Simulation summary

At the ωB97M-V//ωB97X-D3(BJ) level, the gas-phase dissociation Mo(NtBu)2(OH)⁺ → Mo(NtBu)(OH) + NtBu⁺ (rearranged) (remark: not checked against measurements) shows a dissociation energy (T = 0 K) of 3.25 eV.